Formula & Space group & Theory & ΔE$_{f}$ [eV/atom] \\
\hline
AgCrO4 & Cmcm & r2SCAN+U & -1.14 \\
BaPd(TeO3)2 & C2/m & r2SCANh & -1.46 \\
trigonal Co$_{12}$Ir$_{23}$Zn$_{13}$ & P3m1, no. 156 & r²SCAN & -0.09 \\
hexagonal ordered BaGe$_{2.5}$Si$_{1.5}$O$_{9}$ & P-6, no. 174 & HSE06 & -2.36 \\
tetragonal CsIr$_{4}$Ge$_{3}$ & P4/mmm, no. 123 & r2SCAN+rVV10 & -0.16 \\
triclinic Hf$_{15}$WO$_{32}$ & P1, no. 1 & r²SCAN & -3.67 \\
Ni3Pt13 & Amm2 & r²SCAN & -0.06 \\
trigonal Mn$_{2}$FeRh$_{3}$ & P-3m1, no. 164 & r²SCAN & -0.38 \\